When N in an interstitial position (N<sub>i</sub>) in indium phosphide (InP) is calculated with r2SCAN+rVV10 (remark: this charge state isn't settled), the minimum N–P interatomic distance in charge state +1 is 1.62 Å.